Simulation summary

According to r2SCAN shifted to the HSE06 gap, Li2Cu2TeO6 in C2/m has a refractive index at long wavelengths of 1.90, an electronic permittivity of 3.62, a refractive index at 589 nm of 1.95, a birefringence at long wavelengths of 0.280, a birefringence at 589 nm of 0.333 and a Abbe number of 23.

At the r2SCAN shifted to the HSE06 gap level, ThOS in P4/nmm shows a refractive index at long wavelengths of 2.53, an electronic permittivity of 6.38, a refractive index at 589 nm of 2.64, a birefringence at long wavelengths of 0.075, a birefringence at 589 nm of 0.103 and an onset of direct absorption at 1 per μm of 3.39 eV.

At the r2SCAN+rVV10 shifted to the HSE06 gap level, cubic Cs2NaCmCl6 in Fm-3m shows a refractive index at long wavelengths of 1.66, an electronic permittivity of 2.77, a refractive index at 589 nm of 1.68, a Abbe number of 50, an onset of direct absorption at 1 per μm of 6.39 eV and a calculated onset above band gap of 0.16 eV.

According to r2SCAN shifted to the HSE06 gap, rhombohedral ThLi8Se6 in R-3 has a refractive index at long wavelengths of 2.23, an electronic permittivity of 4.96, a refractive index at 589 nm of 2.34, a birefringence at long wavelengths of 0.023, a birefringence at 589 nm of 0.030 and a Abbe number of 15.

According to r2SCAN shifted to the HSE06 gap, orthorhombic TaNd3O7 in Cmcm has a refractive index at long wavelengths of 2.03, an electronic permittivity of 4.11, a refractive index at 589 nm of 2.07, a birefringence at long wavelengths of 0.039, a birefringence at 589 nm of 0.044 and a Abbe number of 38.

According to r2SCAN+rVV10 shifted to the HSE06 gap, triclinic RbSe3S in P-1 has a refractive index at long wavelengths of 2.82, an electronic permittivity of 7.96, a refractive index at 589 nm of 2.68, a birefringence at long wavelengths of 1.175, a birefringence at 589 nm of 0.953 and an onset of direct absorption at 1 per μm of 0.86 eV.

At the r2SCAN+rVV10 shifted to the HSE06 gap level, monoclinic C14H10ClN3S2 in P21 shows a refractive index at long wavelengths of 1.87, an electronic permittivity of 3.50, a refractive index at 589 nm of 1.94, a birefringence at long wavelengths of 0.184, a birefringence at 589 nm of 0.210 and a Abbe number of 18.

At the r2SCAN+U shifted to the HSE06 gap level, monoclinic VYF5 in C2/c shows a refractive index at long wavelengths of 1.49, an electronic permittivity of 2.22, a refractive index at 589 nm of 1.50, a birefringence at long wavelengths of 0.040, a birefringence at 589 nm of 0.046 and a Abbe number of 55.

According to r2SCAN+rVV10 shifted to the HSE06 gap, orthorhombic Bi3AlBa3 in Cmce has a refractive index at long wavelengths of 3.33, an electronic permittivity of 11.1, a refractive index at 589 nm of 3.76, a birefringence at long wavelengths of 0.166, a birefringence at 589 nm of 0.222 and an onset of direct absorption at 1 per μm of 1.04 eV.

According to r2SCAN shifted to the HSE06 gap, monoclinic SnCrKS4 in Pm has a refractive index at long wavelengths of 2.40, an electronic permittivity of 5.77, a refractive index at 589 nm of 2.61, a birefringence at long wavelengths of 0.293, a birefringence at 589 nm of 0.432 and an onset of direct absorption at 1 per μm of 2.64 eV.

At the r2SCAN+rVV10 shifted to the HSE06 gap level, monoclinic AcPbKO3 in P21/m shows a refractive index at long wavelengths of 2.06, an electronic permittivity of 4.24, a refractive index at 589 nm of 2.13, a birefringence at long wavelengths of 0.101, a birefringence at 589 nm of 0.113 and a Abbe number of 19.

At the r2SCAN shifted to the HSE06 gap level, orthorhombic SnCuLaSeS2 in Cmcm shows a refractive index at long wavelengths of 2.98, an electronic permittivity of 8.87, a refractive index at 589 nm of 3.46, a birefringence at long wavelengths of 0.335, a birefringence at 589 nm of 0.571 and an onset of direct absorption at 1 per μm of 2.21 eV.